Computed values

Within effective-mass theory with HSE06 parameters and dopant level, in ionisation statistics, magnesium-doped GaP with a dopant concentration of 1×10¹³ cm⁻³ under an applied strain of +0.5% is found to have a freeze-out temperature of 50.8 K.